Calculated properties

Calculations on an O atom (bonded to C and Al, and to Ti of the surface) of intact adsorbed AlMe2(OiPr) on clean C54-TiSi2(001) (adsorption density 0.64 nm⁻²) with r2SCAN+rVV10 (remark: the thin slab distorts; the surface is metastable, as it has a lower form; a bond of the surface opens) yield a length of the O–C bond of 1.45 angstrom, a length of the O–Al bond of 1.89 angstrom, an O–Ti bond length to the surface of 2.08 angstrom and a perpendicular height above the outermost heavy atom of the adsorbate-free substrate of 1.9 angstrom.

With transition-state theory on PBEsol with r2SCAN+rVV10's prefactor, we obtain for an isolated Co adatom at the B-type step (triangular microfacet) on Cu(111) (remark: the same calculation in r2SCAN+rVV10 missed its lab check on barriers) a hopping rate per path along the step edge, at its foot, at 25 °C of 2.7e+06 s⁻¹, a hopping rate per path along the step edge, at its foot, at 100 °C of 4.3e+07 s⁻¹, a hopping rate per path along the step edge, at its foot, at 250 °C of 1e+09 s⁻¹ and a hopping rate per path along the step edge, at its foot, at 400 °C of 5.7e+09 s⁻¹.

With DLPNO-CCSD(T)/CBS//B3LYP-D4 plus ωB97M-V/SMD solvation with no outer waters, we obtain for [Co(H2O)6]^3+ + C2H2N3^- <=> [Co(C2H3N3)(OH)(H2O)4]^2+ + H2O (aqueous) (ligand, in any protonation state: 1,2,4-triazole) (remark: the same calculation in ωB97M-V/SMD missed its lab check; the method's mean absolute error on like measurements is 9.5 log units) a log10 K_assoc at T = 25 °C of 29.1.

With r2SCAN ΔSCF on r2SCAN+rVV10 geometries, we obtain for a C atom (in C5H9O2; bonded to 4 C) of reacted tBuCOOH (split into C5H9O2 (on Ti) and H (on Ti)) on clean TiN(100) (adsorption density 0.86 nm⁻²) (remark: not checked against measurements; other products may be lower) an initial-state part of the C 1s shift (relative to C bonded to 4 C in gaseous tBuCOOH, after adding the adsorbate-free surface's work function) of -0.93 eV.

With r2SCAN+rVV10//rev-vdW-DF2, we obtain for the reaction CH3NC(CH3)NCH2* → CH3NC(CH3)NCH* + H* on Al/Ni-terminated NiAl(110) (remark: not checked against measurements) a ΔE of reaction with adsorbates at infinite separation of 0.13 eV.

Calculations on the reaction SiH2(g) → SiH2* (addition to dangling bonds; the Si atom bridges the two sites) at neighbouring atoms of two dimers in one row (bare Si and bare Si) on clean Si(001)-2×1 (2.36 nm² cell) with transition-state theory on HSE06-D3(BJ)//r2SCAN+rVV10 (remark: r2SCAN+rVV10 missed its lab check on barriers; a lower path may exist; a state with two lone dangling bonds may have a lower, spin-polarized form) yield a log k (base 10, s⁻¹) referenced to the adsorbed state, T = 400 °C of 4.4, a log k (base 10, s⁻¹) referenced to the adsorbed state, T = 600 °C of 6.3, a log k (base 10, s⁻¹) referenced to the adsorbed state, T = 800 °C of 7.6 and a log k (base 10, s⁻¹) referenced to the adsorbed state, T = 1000 °C of 8.4.

With rev-vdW-DF2, we obtain for CH3CH2CH adsorbed on Ni(111) a total net Bader charge summed over the adsorbate atoms of -0.30 e, a ΔWF on adsorption, 0.85 nm² per adsorbate of -0.64 eV and a top harmonic vibrational frequency of the adsorbed species of 3015 cm-1.

Calculations on an O atom (bonded to 2 In and 1 Ga at 1.86 to 2.11 Å) in amorphous indium-gallium oxide (1:2 In:Ga) (undefected host, quenched structure no. 1) with LAK on r2SCAN geometries (remark: such values missed their lab check; a learned potential made the glass) yield a ¹⁷O C_Q of 4.41 MHz.

Calculations on the gas-phase dissociative electron attachment e⁻ + InMe2(vinyl) → InMe2 + C2H3⁻ with ωB97M-V//ωB97X-D3(BJ) (remark: not checked against measurements) yield a thermochemical threshold at 0 K of 2.40 eV.

Calculations on an Os_Hf center in monoclinic hafnium dioxide in P21/c, No. 14 (spin-polarized, total moment 2 μB at charge state +2 and 3 μB at charge state +1) with r2SCAN + one-dimensional multiphonon theory with HSE06 coupling (remark: a lower electronic state was found; the carrier changes its orbital on the way; from an extrapolated curve; other routes probably dominate; such values missed their lab check badly, and real capture can be far faster) yield a direct MPE electron capture cross section at 300 K (initial charge +2) of 1.3e-24 cm².

With PBEsol (partly with r2SCAN force constants) + T-matrix and Boltzmann transport, we obtain for Al on C's site in 3C-SiC in F-43m (charge +3, 2 unpaired electrons, Al relaxed off the site, like an interstitial beside a vacancy, no free-carrier scattering, 1e20 defects/cm³) (remark: the same calculation in r2SCAN missed its lab check on dopants that give free carriers; leaves out scattering by the defect's spin or reorientation; may not be converged in the phonon mesh; from a small supercell, whose images affect the defect strongly) a lattice thermal conductivity at 300 K with defect scattering from the mass difference only of 411 W/(m K).

With ωB97M-V//ωB97X-D3(BJ), we obtain for the gas-phase dissociative ionization e⁻ + Co(EtCp)2 → Co(EtCp)⁺ + EtCp + 2 e⁻ (remark: not checked against measurements) a thermochemical threshold at 0 K of 10.15 eV.

With DFT-r2SCAN, we obtain for La- and Nb-codoped o-ZrO2 (Pca2₁), La at 3.12% and Nb at 3.12% of the cation sublattice (no applied stress, one quasirandom Zr30LaNbO64 supercell, single-domain homogeneous reversal, Pbcm-mediated, O crossing from one side of the cation planes to the other) (remark: not checked against measurements) a ΔEsw (switching barrier) of 137.3 meV per formula unit, a ΔE between final and initial polarization states, E_final − E_initial, with dopants kept on their original sites of 0.7 meV per formula unit and a spontaneous polarization Ps (half the switched charge along c) of 68.5 μC/cm².

Calculations on the elementary step *Al(N(CH3)2) + *H → *Al + *HN(CH3)2 on the Al/Co termination of CoAl(110) with optB88-vdW//rev-vdW-DF2 (remark: this method puts whole depositions too far uphill) yield a ΔE of reaction with adsorbates at infinite separation of 1.00 eV.

With scalar-relativistic CCSD(T), we obtain for an isolated system of one neutral lithium atom and one neutral iron atom (lowest-lying state found, measured from the free-atom dissociation limit) (remark: not checked against measurements) an interaction potential at an internuclear distance of 0.07 Å of 9739.8 eV, an interaction potential at an internuclear distance of 0.1 Å of 5734.7 eV, an interaction potential at an internuclear distance of 0.125 Å of 4028.1 eV, an interaction potential at an internuclear distance of 0.15 Å of 2969.4 eV, an interaction potential at an internuclear distance of 0.2 Å of 1745.0 eV and an interaction potential at an internuclear distance of 0.25 Å of 1086.1 eV.

With DD-PBE0 on HSE06 geometries, we obtain for a vacancy of In next to a vacancy of P in zinc-blende InP in F-43m (charge +1, spin 1/2, about Cs symmetry, nucleus: In with 4 P at 2.56 Å, 4.8 Å from the atom with the most spin) (remark: the isotropic part lacks core polarization) an A_iso(¹¹⁵In) of -15.1 MHz and a b(¹¹⁵In) (A∥ = a + 2b) of -0.34 MHz.

Calculations on NH2 on θ-TaN(0001) carrying a complete NH overlayer in the lattice sites of the next N layer (1.12 intact molecules per nm²) with RPBE (remark: not checked against measurements; an idealized termination; at best metastable, as a reacted form is lower in r2SCAN+rVV10; a bond of the surface opens) yield an Ead (negative values indicate attraction to the surface) of -0.48 eV.

With RPBE, we obtain for C on the Si site at the (110) twin boundary in MnP-type NiSi (one solute per 0.68 nm² of boundary area) (remark: not checked against measurements; the fracture surfaces are metastable) a Rice-Wang change in work of separation per solute atom, solute at its most stable site on either fracture surface (negative if embrittling) of -0.97 eV.

Calculations on an O atom (bonded to 2 In and 1 Zn; 3.99 Å from the defect) at an O vacancy (charge +2; the missing O was bonded to 2 In and 1 Zn; nearest metals In at 2.0 Å, In at 2.1 Å, Zn at 2.8 Å, Zn at 3.3 Å and Zn at 3.5 Å) in amorphous In-Zn oxide (In:Zn = 1:1) with HSE06 on r2SCAN geometries (remark: such values missed their lab check; a learned potential made the glass) yield a ¹⁷O C_Q of 5.21 MHz.

Calculations on an O atom (bonded to 1 In and 2 Ga; to 2 In and 2 Ga without the defect; 2.77 Å from the defect) at an O vacancy holding two H (charge +2; as one H on metal and a hydroxyl; the missing O was bonded to 1 In and 2 Ga; nearest metals In at 1.8 Å, Ga at 1.8 Å, Ga at 2.7 Å, Ga at 2.9 Å and Ga at 3.5 Å) in amorphous indium-gallium oxide (3:1 In:Ga) with DFT-r2SCAN (remark: not checked against measurements; a learned potential made the glass; without the cell's charged background, about 0.2 eV higher per unit of positive charge; with the core hole its sign may differ) yield an initial-state oxygen 1s core-electron binding energy minus its mean value in the film without defects of 0.51 eV and an initial-state O 1s core-level binding energy shift relative to the same atom in the defect-free structure of 0.05 eV.

Calculations on ferroelectric t-PbTiO3(001) (P4mm) between (001)-oriented platinum plates with no voltage across them (17 cation planes thick, ending in PbO, fcc Pt strained to fit the film, abrupt single-domain model, with La in place of all the outermost cations at its top interface, polarized away from the top interface) with PBEsol with a finer k-mesh on r2SCAN+rVV10 geometries (remark: the same calculation in HSE06 missed its lab check; a band edge is near the Fermi level in r2SCAN+rVV10, so carriers may spill into the film) yield an electron barrier height for polarization directed away from the interface of 1.51 eV, an n-type SBH (polarization into the interface) of 0.78 eV, a hole Schottky barrier height with polarization pointing away from the interface of 0.16 eV and a Φp (P pointing toward the interface) of 0.90 eV.

With PBEsol on HSE06 geometries, we obtain for a Cu_Hf center in HfZrO4 (hafnium zirconate) in Pc, No. 7 (polar orthorhombic phase, Hf and Zr in alternate (001) planes, charge 0, spin 3/2, about C1 symmetry, nucleus: Zr with 7 O at 2.03 to 2.29 Å, 3.62 Å from the atom with the most spin) (remark: not checked against measurements; a lower, rearranged state exists; the sign means little, as η is near 1) a ⁹¹Zr nuclear quadrupole coupling constant (NQCC) of -20.5 MHz.

In the lab, CoHf2 (Fd-3m) shows a = 12.067 Å (Fe3W3 type). With DFT-r2SCAN, we obtain for Ti2Ni-type CoHf2 an a-axis lattice constant of 11.963 angstrom.

Calculations on the product complex of the gas-phase ligand exchange Ru(acac)2(CO)2 + Si2H6 → RuH(acac)(CO)2 + CH3C(O)CHC(CH3)OSiH2SiH3 (singlet; acac: acetylacetonate) with ωB97X-D3(BJ) yield a d(Ru–O) for the bond broken by the reaction of 2.17 angstrom, a Mayer bond order (MBO) of the Ru–O bond cleaved during the reaction of 0.19, a d(Si–H) for the bond broken by the reaction of 3.75 angstrom, a Mayer bond order (MBO) of the Si–H bond cleaved during the reaction of 0.00, a r(Ru–H) for the bond made in the reaction of 1.58 angstrom and a Mayer bond order of the new Ru–H bond made by the reaction of 0.91.

Calculations on an O atom (bonded to 1 In, 2 Ga and 1 Zn at 1.88 to 2.32 Å) in amorphous phase of In-Ga-Zn-O with 1:1:2 cation stoichiometry (undefected host, quenched structure no. 1) with DFT-r2SCAN (remark: such values missed their lab check; a learned potential made the glass) yield a ¹⁷O C_Q of -2.55 MHz and a ηQ of 0.85.

With RPBE//rev-vdW-DF2, we obtain for the reaction Rh(acac)(CO)2(g) + 6 HCOOH(g) → Rh(s) + 13 CO(g) + 13/2 H2(g) + 3 H2O(g) (acac: acetylacetonate) (remark: this method missed its lab check, putting depositions too far uphill) a reaction energy (electronic) of 12.12 eV, a ΔG_rxn (200 °C, each gas at 1 bar) of -0.41 eV, a ΔG_rxn (300 °C, each gas at 1 bar) of -2.59 eV and a ΔG_rxn (400 °C, each gas at 1 bar) of -4.77 eV.

With rev-vdW-DF2//PBE0-D3(BJ), we obtain for the gas-phase reaction SiCl3CH3 → SiCl2CH3 + Cl (remark: not checked against measurements) an enthalpy of reaction at 298 K of 449.6 kJ mol⁻¹.

With PBEsol (partly with r2SCAN force constants) + T-matrix and Boltzmann transport, we obtain for a Nb_Ga center in zinc-blende gallium(III) arsenide (charge state 0, 2 unpaired spins) (remark: the same calculation in r2SCAN missed its lab check; leaves out scattering by the defect's spin or reorientation; from a small supercell, whose images affect the defect strongly) a n_defect for a 10% reduction in κL at 300 K of 1.8e+19 cm^-3 and a n_defect for a 50% reduction in κL at 300 K of 3.6e+20 cm^-3.

Calculations on the nearest metal to an H on metal at an O vacancy holding two H (charge +2) in amorphous InGaZnO4 with LAK ΔSCF on r2SCAN geometries (remark: not checked against measurements; a learned potential made the glass; without the cell's charged background, about 0.2 eV higher per unit of positive charge; some sites aren't minima in HSE06) yield a ΔEB(In 3d) relative to the In average in the defect-free film (mean of 4 sites where the atom is In) of 0.27 eV, an In 3d XPS binding-energy shift from the element's average in the defect-free film (lowest of 4 sites occupied by In) of 0.00 eV and an In 3d core-level binding energy shift relative to the In average in the defect-free film (maximum over 4 sites where the atom is In) of 0.52 eV.

Calculations on the band of the O-H stretch of weakly hydrogen-bonded OH bonded to Si (2 modes per cell) at the reacting site before the step Mo(CO)6 → Mo(CO)5* + CO on α-cristobalite SiO2(101) with 4.9 single silanols per nm² (1.6 nm² cell) with r2SCAN+rVV10 (remark: such values missed their lab check in r2SCAN+rVV10; rough for a hydrogen-bonded group) yield a Morse-estimated fundamental ν01 of 3499 cm-1.

With transition-state theory on r2SCAN+rVV10 (no better than guessing on published processes), we obtain for the initial uptake of (diisopropylamino)silane with no inhibitor on bare Cu(111) versus methylated amorphous SiO2 (a model of SiOCH), with 2.8 Si-CH3 and 1.4 OH per nm² (precursor at 10 Pa) (remark: this method missed its lab check on sticking probabilities; first steps on ideal surfaces, not a film's selectivity; one patch of a glass that a learned potential made; the slab may have a lower form; this approach missed its lab check on selectivity; uptake on Cu(111) may be too high) a log10 of the uptake rate ratio of Cu(111) to SiOCH at 150 °C of 3.5, a log10 of the uptake rate ratio of Cu(111) to SiOCH at 250 °C of 4.1 and a log10 of the uptake rate ratio of Cu(111) to SiOCH at 350 °C of 4.6.

With r2SCAN-D4/SMD//B3LYP-D4 with no outer waters, we obtain for the aqueous conversion of [In(C4H3O4)(OH)(H2O)4]⁺ (octahedral, singlet, ligand bound by 1 carboxyl O, protonated at carboxyl O) to [In(C4H3O4)(OH)(H2O)5]⁺ (pentagonal bipyramidal, singlet, ligand bound by 1 carboxyl O, protonated at carboxyl O) (balanced by liquid water; ligand, in any protonation state: maleate) (remark: not checked against measurements) a ΔG° at 25 °C of 11.2 kJ mol⁻¹.